Q: What does vdW-DF give for tetragonal PdAuSn4 (P4/mmm, #123)?
A: The E_form is -0.12 eV atom⁻¹.

Task: estimate the r²SCAN result for a Si-for-Sn substitution (site 2 of 2) in tetragonal AgSn4Sb5 (I4/mmm, #139) (1 out of 20).
Answer: ⟨dNN⟩ (dopant site, 6-fold coordination) 2.829 angstrom

Q: What does TASK give for a neutral Sr vacancy in Sr2HFCl2 (P-4m2) (24-atom cell)?
A: The M_tot per cell is 2 Bohr magnetons.

Task: estimate the HSE06 result for a Si-for-Ge substitution in cubic Sc4Ru7Ge6 (Im-3m, #229) (1 out of 12).
Answer: density of states within about 0.4 eV of the Fermi energy 0.540 states/eV per atom

Q: What does HSE06 give for trigonal IrAg2CuAl4(11-20) surface (P3m1, #156) (6.3 Å thick) (remark: doubtful: the cells may differ in a second way, such as a distortion that only some of them made, so their differences needn't come from the stated change)?
A: The density of states within about 0.2 eV of the Fermi energy is 0.375 states/eV per atom.

Task: estimate the HSEsol result for a Sb-for-Te substitution in hexagonal ordered GaTe0.5Se0.5 (P-6m2, #187) (1 out of 8).
Answer: theoretical energy of the lowest unoccupied state relative to the highest occupied state 0.000 eV

Task: estimate the r²SCAN result for tetragonal CeRuSi3(100) surface (I4mm, #107) (4.1 Å thick).
Answer: density of states within about 0.2 eV of the Fermi energy 1.265 states/eV per atom

Q: What does HSE06 give for tetragonal Sr4Pt2Cd6Al7Ga (I-42m, #121) (remark: doubtful)?
A: The density of states within about 0.4 eV of the Fermi energy is 0.359 states/eV per atom.

Q: What does N12 give for a neutral Ga-on-In antisite (site 1 of 3) in In3Ga4As7 (P1) (28-atom cell)?
A: The theoretical energy of the lowest unoccupied state relative to the highest occupied state is 0.051 eV.

Q: What does LDA give for Fe3GaSi2 (P6/mmm)?
A: The density of states within about 0.4 eV of the Fermi energy is 0.675 states/eV per atom, the spin polarization around the Fermi energy is -51.51 %, the maximum local spin moment is 1.351 Bohr magnetons, the magnetocrystalline anisotropy energy (positive for an easy axis) is 0.129 meV atom⁻¹, the magnetocrystalline anisotropy energy density (positive for an easy axis) is 1.636 MJ/m³ and the orbital magnetic moment μL of the most magnetic species is 0.055 Bohr magnetons.

Q: What does vdW-DF2 give for Zn substituting for Pd (10-fold site) in Hf2VPd2Ni2As4 (Pm) (1 in 6)?
A: The density of states within about 0.4 eV of the Fermi energy is 0.458 states/eV per atom, the spin polarization around the Fermi energy is 24.22 %, the M_tot per cell is 4.59 Bohr magnetons and the maximum local spin moment is 1.469 Bohr magnetons.

Q: What does BEEF-vdW give for rhombohedral MnPt2Al4 (R-3m, #166)?
A: The density of states within about 0.2 eV of the Fermi energy is 0.670 states/eV per atom, the spin polarization around the Fermi energy is -74.87 % and the maximum local spin moment is 2.081 Bohr magnetons.